With MS0, we obtain for HfGeAs (P4/nmm) an electronic DOS in a window of about ±0.2 eV centered on the Fermi energy of 0.330 states/eV per atom.
Calculations on LaMg₆Sc (P4/mmm) with GGA-PBEsol yield an electronic DOS in a window of about ±0.2 eV centered on the Fermi energy of 0.585 states/eV per atom, a VRH shear modulus G of 26.71 GPa, a Young's modulus E in the Hill approximation of 65.88 GPa, an elastic modulus C<sub>11</sub> of 91.34 GPa, an elastic modulus C<sub>12</sub> of 1.65 GPa and an elastic modulus C<sub>13</sub> of 32.02 GPa.
With r2SCAN meta-GGA, we obtain for In<sub>3</sub>AuSc<sub>4</sub> (P4/mmm) an electronic DOS in a window of about ±0.2 eV centered on the Fermi energy of 0.771 states/eV per atom.
With PBEsol+SOC, we obtain for MoV<sub>2</sub>TaS<sub>6</sub> (R3) (pressure: 5 GPa) an electronic DOS in a window of about ±0.2 eV centered on the Fermi energy of 0.730 states/eV per atom.
Calculations on MoTiGe<sub>2</sub>Si<sub>2</sub> (Amm2) (uniaxial [001] strain of -1%) with GGA-PBEsol yield an electronic DOS in a window of about ±0.2 eV centered on the Fermi energy of 0.418 states/eV per atom, an energy difference ΔE with respect to the unstrained lattice of 1.494 meV per atom and a uniaxial stress (+ tensile, − compressive) of -3.275 GPa.
Calculations on Zn<sub>3</sub>Au<sub>4</sub>Ti (P4/mmm) with r2SCAN meta-GGA yield an electronic DOS in a window of about ±0.2 eV centered on the Fermi energy of 0.475 states/eV per atom.
Calculations on ordered W<sub>2.5</sub>Mo<sub>0.5</sub>Si (P-4m2) (in the unit cell of V<sub>5</sub>MoSi<sub>2</sub>) with HSE12s+SOC yield an electronic DOS in a window of about ±0.2 eV centered on the Fermi energy of 0.287 states/eV per atom.
Calculations on Au<sub>3</sub>Si (Pmmm) with r2SCAN meta-GGA yield an electronic DOS in a window of about ±0.2 eV centered on the Fermi energy of 0.287 states/eV per atom, a mean Fermi speed of 10.14 10⁵ m/s, a free-carrier plasma energy averaged over all directions of 7.172 eV and a directionally averaged resistivity–mean free path product of 10.45 10⁻¹⁶ Ω m².
Calculations on InRuMg (Pmmm) with HISS yield an electronic DOS in a window of about ±0.2 eV centered on the Fermi energy of 0.384 states/eV per atom, a mean Fermi speed of 7.096 10⁵ m/s, a VRH shear modulus G of 47.92 GPa, a Young's modulus E in the Hill approximation of 124.0 GPa, a VRH Poisson's ratio of 0.293 and an aggregate compressional wave velocity V<sub>P</sub> of 4.955 km s⁻¹.
With HSE06 hybrid DFT, we obtain for rock-salt ScSe (biaxially strained by +1.5% in the (110) plane) an electronic DOS in a window of about ±0.2 eV centered on the Fermi energy of 0.485 states/eV per atom, a mean Fermi speed of 8.186 10⁵ m/s, an energy difference ΔE with respect to the unstrained lattice of 4.430 meV per atom and an avg. in-plane stress (+ = tension) of 2.095 GPa.
With GGA-PBEsol, we obtain for SrFeIrSe6 (P312) an electronic DOS in a window of about ±0.2 eV centered on the Fermi energy of 0.495 states/eV per atom, a spin polarization P close to the Fermi level of -7.93 %, a VRH shear modulus G of 18.61 GPa, a Young's modulus E in the Hill approximation of 49.94 GPa, an elastic modulus C<sub>11</sub> of 115.8 GPa and an elastic modulus C<sub>12</sub> of 71.00 GPa.
Calculations on Ni2CuIn (P4/mmm) (on the lattice of Pd2CuIn) with GGA-PBEsol yield an electronic DOS in a window of about ±0.2 eV centered on the Fermi energy of 0.430 states/eV per atom, a mean Fermi speed of 3.617 10⁵ m/s, a maximum local spin moment of 0.000 μB, a free-carrier plasma energy averaged over all directions of 3.870 eV, an in-plane Drude plasma frequency of 3.329 eV and a c-axis Drude plasma frequency of 4.770 eV.
Calculations on LuRhPt (Imma) with HSE12s yield an electronic DOS in a window of about ±0.2 eV centered on the Fermi energy of 0.701 states/eV per atom.
With r2SCAN meta-GGA, we obtain for ZrTi3N4 (Pmmm) an electronic DOS in a window of about ±0.2 eV centered on the Fermi energy of 0.389 states/eV per atom.
With GGA-PBEsol, we obtain for V<sub>3</sub>C<sub>4</sub> (Immm) an electronic DOS in a window of about ±0.2 eV centered on the Fermi energy of 0.708 states/eV per atom.
With GGA-PBEsol, we obtain for Ni<sub>2</sub>LuMgP<sub>2</sub> (P-3m1) (in the unit cell of MgLaNi<sub>2</sub>P<sub>2</sub>) an electronic DOS in a window of about ±0.2 eV centered on the Fermi energy of 0.585 states/eV per atom, a free-carrier plasma energy averaged over all directions of 3.979 eV, an in-plane Drude plasma frequency of 4.052 eV, a c-axis Drude plasma frequency of 3.830 eV, a directionally averaged resistivity–mean free path product of 13.11 10⁻¹⁶ Ω m² and a basal-plane ρλ of 13.81 10⁻¹⁶ Ω m².